DFT results

1. interstitial H near the Si(110)/SiO₂ interface, 0.1 Å into the Si from interface 2, bonded to 2 Si at charge +1, bonded to 1 Si at charge -1: DFT-HSE06 (remark: one site in one model; shallow levels aren't counted; its depth differs with its charge) q(EF = E_VBM), Si 1 e, equilibrium defect charge for the Fermi level at EC of Si -1 e
2. Si dangling bond (backed by three Si) near the interface of HfO2/nitrided SiO2 on Si(001), 1.1 Å into the Si from interface 1, the upper (001) face of Si against SiO2: DFT-r2SCAN (remark: one site in one model; shallow levels aren't counted) q(EF = E_VBM), Si 1 e, equilibrium defect charge for the Fermi level at EC of Si -1 e